compound	system	functional	remark	core-level O 1s binding energy (from the vacuum level of the adsorbate-free surface, calibrated to one measured line) [eV]	core-level O 1s binding-energy shift (relative to the substrate's own line) [eV]
hydroxylated monoclinic HfO2(001) surface (7.6 bridging OH/nm²)	O atom (bonded to C) of intact adsorbed CO, surface concentration Γ = 0.95 nm⁻²	PBEsol ΔSCF on r²SCAN+rVV10 geometries	its lab check passed, but had no case like this; less sure, as electrons probably drifted into a level that the hole pulls down	540.30	4.90